Simulation summary

Sn<sub>2</sub>Be<sub>2</sub>As<sub>3</sub>P (C2, monoclinic) | r2SCAN | bulk modulus 71 GPa
AlIn<sub>2</sub>PS<sub>3</sub> (Cm, monoclinic) | r2SCAN+rVV10 | bulk modulus 40 GPa
K2SrF4 (Pbam) | r2SCAN | bulk modulus 34 GPa
CoAs<sub>2</sub>O<sub>6</sub> (P-31m, trigonal) | r2SCAN+U+rVV10 | bulk modulus 176 GPa
FeS<sub>2</sub>Cl<sub>5</sub> (P1, triclinic) | r2SCAN | bulk modulus 4 GPa
Li<sub>2</sub>MgSnSe<sub>4</sub> (lithium magnesium tin selenide) (I-4, tetragonal) | r2SCAN | bulk modulus 33 GPa
Zr<sub>5</sub>Co intermetallic (Cmcm, orthorhombic), no spin | r2SCAN | bulk modulus 110 GPa
KLiS (potassium lithium sulfide) (P4/nmm, tetragonal) | r2SCAN | bulk modulus 31 GPa
Bi<sub>2</sub>O<sub>2</sub>Te (I4/mmm, tetragonal) | r2SCAN | bulk modulus 80 GPa
CrVO4-type VPO<sub>4</sub> (Cmcm, orthorhombic) | r2SCAN+U | bulk modulus 119 GPa
K2Pb2O3 (I213) | r2SCAN+rVV10 | bulk modulus 28 GPa
MgAl<sub>2</sub>S<sub>4</sub> (magnesium aluminum sulfide) (R-3m, rhombohedral) | r2SCAN+rVV10 | bulk modulus 43 GPa